| formula | space group | case | theory | remark | total magnetic moment per cell [μ_B] | maximum site-projected spin moment [μ_B] |
|---|---|---|---|---|---|---|
| monoclinic HfO₂ | P2₁/c | Nb_Hf center, 25% Nb-doped | DFT-PBE | - | 1 | 0.698 |
| In3P2Sb | P3m1 | Sn substituting for Sb, 1 in 4 | DFT (LDA) | doubtful: the moment doesn't fit the electron count, so bands are partly filled on this k-mesh | 0.665 | 0.208 |
| Ba2SrTi3O9 | Amm2 | neutral O vacancy (site 1 of 6), 30-atom cell | DFT-r2SCAN | - | 1.952 | 0.264 |
| MoO₃-II | - | vanadium replacing molybdenum, 1 out of 8 | rev-vdW-DF2 | doubtful | 0.304 | 0.083 |